First-principles data

Calculations on C8H18Br4Si2 (P-1) with r2SCAN+rVV10 yield an energy separation between the two highest valence bands of 0.74 eV.
Calculations on Rb2Mo3O9(SeO3) (P63) with r²SCAN yield an energy separation between the two highest valence bands of 0.00 eV.
With r2SCAN+rVV10, we obtain for FrYS2 (P63/mmc) an energy separation between the two highest valence bands of 0.00 eV.
Calculations on CsCl4 (P21/c) with r2SCAN+rVV10 yield an energy separation between the two highest valence bands of 0.00 eV.
Calculations on Cs2RbF3 (I4/mmm) with r²SCAN yield an energy separation between the two highest valence bands of 0.00 eV.
Calculations on K3NdTb2Te6 (C2/m) with r2SCAN+rVV10 yield an energy separation between the two highest valence bands of 0.00 eV.
With r2SCAN+rVV10, we obtain for RaBiBS4 (C2/m) an energy separation between the two highest valence bands of 0.11 eV.
With r2SCAN+rVV10, we obtain for RbKNa2Te2 (P4mm) an energy separation between the two highest valence bands of 0.00 eV.
With r2SCAN+rVV10, we obtain for K2GaI5 (I4mm) an energy separation between the two highest valence bands of 0.24 eV.
With r²SCAN, we obtain for TlSbB2O6 (Cc) an energy separation between the two highest valence bands of 0.09 eV.
With r2SCAN+rVV10, we obtain for Cs2KTlBr6 (Fm-3m) an energy separation between the two highest valence bands of 0.00 eV.
With r2SCAN+rVV10, we obtain for TlAgThSe3 (Cmcm) an energy separation between the two highest valence bands of 0.00 eV.
Calculations on C2H4Cl2Pt (P-1) with r2SCAN+rVV10 yield an energy separation between the two highest valence bands of 0.00 eV.
Calculations on Rb3Sb2Br9 (P21/c) with r2SCAN+rVV10 yield an energy separation between the two highest valence bands of 0.00 eV.
With r2SCAN+rVV10, we obtain for BaCeAg2Cl8 (P-1) an energy separation between the two highest valence bands of 0.05 eV.
With r2SCAN+rVV10, we obtain for Ba2SiS4 (P21/c) an energy separation between the two highest valence bands of 0.00 eV.